First-principles data

Si$_{6}$SnGe$_{5}$ in P31m by DFT-PBEsol -> excess enthalpy over a mechanical mixture of P63mc SiSn and P63mc SiGe 10.71 meV per atom